K₂PtSi₂ in P-3m1, (11-20) facet, 8.6 Å film | PBE | electron affinity 3.5 eV
Mn in P4₁32, (001) facet, 7.4 Å film | revPBE (remark: doubtful) | density of states within about 0.2 eV of the Fermi level 1.517 states/eV per atom
face-centered cubic Ti, (110) facet, 12.9 Å film | PBE (remark: doubtful: it includes the strain energy of another functional's geometry) | surface energy 1.9 J/m2; vs observed: Ti (phase not stated): mean surface energy 1.7 J/m² (high temperature, printed temperature unit doubtful)
δ-WN in P-6m2, (11-20) facet, 11.4 Å film | LDA | density of states within about 0.2 eV of the Fermi level 0.521 states/eV per atom
In2TeSe in R3m, sheet, 1 layer | r2SCAN+D3(BJ) (remark: doubtful) | electron affinity 4.3 eV
Sn2SSe in R-3m, (11-20) surface, 8.3 Å film | r2SCAN (remark: doubtful: it includes the strain energy of another functional's geometry) | surface energy 0.1 J/m2
B2 HfCo in Pm-3m | PBE (remark: not the ground state) | density of states within about 0.2 eV of the Fermi level 0.581 states/eV per atom | mean Fermi velocity 4.650 10⁵ m/s | spin polarisation near the Fermi level 40.42 % | largest spin moment on one atom 1.132 μB
HfSnZr₂O₈, isolated sheet | r2SCAN | electron affinity 5.0 eV
zircon-type BNbO₄, (110) facet, 4.4 Å film | PBEsol (remark: doubtful: it includes the strain energy of another functional's geometry) | surface energy 1.5 J/m2
Al₂NP in R3m, (11-20) facet, 6.9 Å film | PBE | ionization energy 5.4 eV
Mg₃ZnO₄ in Cmmm, Sb-for-Mg substitution (site 1 of 2), under -1% of biaxial strain in the (001) plane ({110} on the underlying cubic axes), 8.33% Sb | PBEsol | lattice constant a 5.911 Å | lattice constant b 8.366 Å | lattice constant c 3.141 Å | mean distance from the doped site to its 6 nearest neighbours 2.296 Å | change in volume per atom 4.385 %
Ga₂BiSb in P4mm | LDA | density of states within about 0.4 eV of the Fermi level 0.323 states/eV per atom | energy of mixing from GaBi and GaSb in the P4/nmm structure 1.560 meV/atom
Ga₅As₃Sb₂ in C2 | PBE | lattice constant a 13.24 Å | lattice constant b 5.940 Å | lattice constant c 9.368 Å | density 5.192 g/cm³ | mean distance to the nearest neighbour 2.534 Å | β of the conventional cell 134.8 °
CoFe in Pm-3m | LDA (remark: doubtful) | mean Fermi velocity 3.099 10⁵ m/s
SiGe in P2₁/m, S-for-Ge substitution (next to 3 Ge and 1 Si), under +2% of biaxial strain in the (001) plane ({110} on the underlying cubic axes), 1 in 16 | LDA (remark: doubtful: it includes the strain energy of another functional's geometry) | substitution energy 0.9 eV
NbWS₂Te₂ in P3m1 | PBE+D3(BJ) (remark: doubtful) | density of states within about 0.4 eV of the Fermi level 0.465 states/eV per atom
demicheleite-(Br) (BiSBr), neutral vacant S site, 24-atom cell | HSE06@PBE | calculated widest gap near the Fermi level 2.087 eV | calculated gap between filled and empty levels 2.087 eV; vs observed: undoped BiSBr (SbSI type, Pnma): band gap 1.88 eV
SrAuSi₃ in I4mm | r2SCAN | formation energy -0.4 eV/atom
pyrite-type PdSe₂, Bi-for-Se substitution, 12.5% Bi | TPSS | density of states within about 0.4 eV of the Fermi level 0.565 states/eV per atom
Cu in Fm-3m, (110) facet, 6.3 Å film | PBEsol (remark: doubtful) | density of states within about 0.2 eV of the Fermi level 0.345 states/eV per atom
TiTaRuCo in P4mm, (110) surface, 4.4 Å film | PBE | density of states within about 0.2 eV of the Fermi level 0.829 states/eV per atom | largest spin moment on one atom 0.000 μB
WMo in C2/m | r2SCAN+SOC | density of states within about 0.2 eV of the Fermi level 0.454 states/eV per atom
Sr₃As₄ in Fdd2 | rev-vdW-DF2 (remark: doubtful: it includes the strain energy of another functional's geometry) | formation energy -1.0 eV/atom
CrOCl, Se-for-Cl substitution in a sheet, 25% Se | PBE | net spin moment of the cell 11 μB | largest spin moment on one atom 2.753 μB